DFT results

| Compound | Space group | System | Method | E_vac − E_F [eV] |
|---|---|---|---|---|
| Sn7Ti10(10-11) | P-31m | t_film = 8.7 Å | HSE06 | 3.80 |
| GaRhLa(100) | P4/nmm | t_film = 10.7 Å | r2SCAN | 3.20 |
| InCuNi2(100) | I-4m2 | t_film = 5.6 Å | r2SCAN | 4.56 |
| MgCu2Zn4 | R-3m | (0001) surface, 6.2 Å film | PBEsol+D3(BJ) | 4.32 |